Simulation summary

Within r2SCAN, ordered Mg0.5Zn0.5Se in I-42d is found to have a lattice constant a of 5.821 Å, a lattice constant c of 11.56 Å, a density of 4.198 g/cm³, a mean distance to the nearest neighbour of 2.490 Å and a mean distance from Se to its 4 nearest neighbours of 2.516 Å.